Calculated properties

- Ba2Ti3Nb4O18 [P21/c]: DFT (r2SCAN) donor level depth E_C − E_D (hydrogenic model) 19.7 meV, donor Bohr radius 8.3 Å, static dielectric constant for point-charge screening 42.8
- Ag1 Nb1 Rb2 Se4 [Fddd]: r²SCAN+rVV10 elastic shear modulus 9 GPa, Young's modulus (Y) 23 GPa
- Mg1 Te3 Zn2 [Cc], (331̄) surface: DFT (r2SCAN) surface energy 0.33 J m⁻²
- Ba3Er2O5Cl2 [I4/mmm], (001) surface, atoms: as cut: DFT (r2SCAN) (remark: 4f levels left out) semilocal ionisation potential IP = E_vac − E_V 5.73 eV, semilocal electron affinity χ = E_vac − E_C 1.50 eV